First-principles data

Within r2SCAN with half a core hole, an O atom (neighbours Ga at 1.92 Å (which has 4 O), Ga at 1.92 Å (4 O), Zn at 2.04 Å (5 O), Zn at 2.08 Å (4 O)) in amorphous Ga-Zn mixed oxide with a molar Ga-to-Zn ratio of 1:1 (non-defective cell, melt-quench realization 3, spectrum broadened by 1 eV, photon energies calibrated using the experimental ZnO peak) (remark: such values missed their lab check; a learned potential made the glass) is found to have a rising-edge energy at 0.25 Mb in the O K-edge absorption spectrum of 533.23 eV, an intensity-weighted mean energy of the O K-edge absorption (528–548 eV) of 539.04 eV and an O K-edge NEXAFS peak energy (sole peak) of 537.9 eV.
Si2Cl6 adsorbed on Si-terminated tetragonal MoSi2(112) precovered with 1.8 C6H6 per nm² (1.65 nm² cell) was studied in optB88-vdW//rev-vdW-DF2 (remark: the same calculation in rev-vdW-DF2 missed its lab check on clean surfaces), where its adsorption energy E_ads (negative = bound) equals -0.98 eV.
lone cadmium atom on a free-standing one-layer 1T-HfSe2 membrane with two Se vacancies, one in each face and as near each other as possible was studied in RPBE on r2SCAN+rVV10 geometries (remark: not checked against measurements; the empty opening is metastable), where its energy barrier for passing through the monolayer from the landing site equals 1.47 eV and its penetration barrier through the sheet from the most stable site equals 1.49 eV.
Within PBEsol on rescaled r2SCAN geometries, interstitial oxygen diffusion in hexagonal vanadium aluminium carbide (P6_3/mmc, No. 194) (remark: not checked against measurements) is found to have an Em in the (001) plane (w/o ZPE) of 1.97 eV and an activation energy for migration in the (001) plane including r2SCAN zero-point energy of 1.94 eV.
Within HSE06 on r2SCAN geometries, a Zn atom (bonded to 4 O at 1.92 to 1.99 Å) in amorphous Ga-Zn mixed oxide with a molar Ga-to-Zn ratio of 1:5 (defect-free quenched configuration #5) (remark: such values missed their lab check; a learned potential made the glass) is found to have a ⁶⁷Zn NMR quadrupolar coupling parameter C_Q of 11.1 MHz.
An O atom (neighbours Ga at 1.82 Å (which has 4 O), Ga at 2.08 Å (4 O), In at 2.15 Å (6 O), In at 2.27 Å (6 O); 2.36 Å from the defect) at an O vacancy (charge 0; the missing O was bonded to 1 In and 2 Ga; nearest metals In at 1.5 Å, Ga at 1.8 Å, Ga at 2.5 Å, Ga at 3.0 Å and Ga at 3.6 Å) in amorphous In-Ga oxide (In:Ga = 1:1) was studied in r2SCAN (remark: not checked against measurements; a learned potential made the glass; with the core hole its sign may differ), where its initial-state O 1s core-level binding energy shift relative to the O average in the defect-free film equals 0.66 eV and its O 1s binding energy shift in the initial-state approximation, relative to the same atom without the defect equals 0.50 eV.
An In atom (bonded to 4 O; to 5 O without the defect; 3.96 Å from the defect) at interstitial H (charge +1; as a hydroxyl; nearest metals In at 2.6 Å, In at 2.6 Å, Zn at 2.7 Å, In at 2.8 Å and In at 3.3 Å) in amorphous In-Ga-Zn oxide (In:Ga:Zn = 10:1:1) was studied in r2SCAN (remark: not checked against measurements; a learned potential made the glass; without the cell's charged background, about 0.2 eV higher per unit of positive charge; with the core hole its sign may differ), where its initial-state In 1s core-level binding energy shift relative to the In average in the defect-free film equals 0.31 eV and its In 1s binding energy shift in the initial-state approximation, relative to the same atom without the defect equals 0.33 eV.
Within r2SCAN+rVV10//rev-vdW-DF2, BH2OC(CH3)(CHC(CH3)(O)) on Ir(100) (remark: the same calculation in rev-vdW-DF2 missed its lab check on binding energies; a bond is so stretched that an adsorbate may be little more than its pieces; a lower, chelated state may have been missed; some starts fell apart, so it may be short-lived) is found to have a Gibbs adsorption energy within the harmonic approximation at 200 °C and 10 Pa of -1.56 eV, a Gibbs adsorption energy within the harmonic approximation at 300 °C and 10 Pa of -1.25 eV and a Gibbs adsorption energy within the harmonic approximation at 400 °C and 10 Pa of -0.95 eV.